chalcopyrite CuBS2(110) with a hexagonal MoS2(0001) overlayer was studied in r2SCAN+rVV10, where its work of separation per unit area equals 0.272 J m-2, its smallest cross-interface atomic separation equals 3.24 Å and its interface dipole potential step ΔV equals 0.139 eV.
Within r2SCAN+rVV10 with HSE06 band edges, the sillenite-type Bi12GeO20(110)/orthorhombic YAlO3(001) interface, lattice match 2 is found to have a valence-band offset (Bi12GeO20 minus YAlO3) of 0.640 eV and a conduction-band offset (Bi12GeO20 minus YAlO3) of -3.35 eV.